With G0W0 from r2SCAN, before the exciton, we obtain for monoclinic Ga4SnO8 [C2/m] a calculated band gap by G0W0, before the exciton of 4.80 eV.
With r2SCAN, we obtain for the (100) facet of tetragonal CaNi4Ga2 [I4/mcm] an adsorption energy of whole N2 in r2SCAN of -0.78 eV.
Calculations on tetragonal ScZrN2 [P4/mmm] with r2SCAN+rVV10 yield a volume of 12 Å³/atom.
Calculations on the Cl_{i} defect in tetragonal ordered Hg0.75Zn0.25Se [I-42m] with r2SCAN+rVV10 yield a volume that one added Cl atom takes up of 22.8 Å³ and a change of the cell's net moment with one Cl atom added of 0.00 μB.
With r2SCAN, we obtain for cubic quadruple perovskite BiMn7O12 a volume of 10 Å³/atom.
With r2SCAN, we obtain for the (0001) facet of hexagonal Pb5Ta3O12F [P6_3/m] an adsorption energy of whole H2 in r2SCAN of -0.06 eV.
With RPBE, we obtain for Ta2GaC MAX phase [P6_3/mmc] (remark: +0.93 eV on another face) an adsorption energy of H less that of N by RPBE of 1.161 eV.
Calculations on the (114) facet of orthorhombic Pd4ZnSi [Pnma] with RPBE yield a work function of 4.6 eV.